| crystal | symmetry | case | method | result |
|---|---|---|---|---|
| BeZnGe2As4 | I-4 | -1% uniaxial strain along [110] | DFT (r2SCAN) | strain energy 0.865 meV atom⁻¹; axial stress under uniaxial loading (tensile positive) -1.322 GPa |
| AlGa3O4 | P1, no. 1 | - | DFT (PBEsol) | formation enthalpy -1.82 eV/atom |
| Sn3GeS2Se6 | P3m1, no. 156 | +2.4% uniaxial strain along [1-100] | optPBE-vdW | strain energy 3.723 meV atom⁻¹; axial stress under uniaxial loading (tensile positive) 1.929 GPa |
| TiRu3 | Pm-3m, no. 221 | - | PBEsol+DMFT | largest paramagnetic-state d-shell local moment at long times 0.158 μ_B; instantaneous d-shell moment (maximum over sites) 1.563 μ_B; quasiparticle mass enhancement 1/Z 1.225 |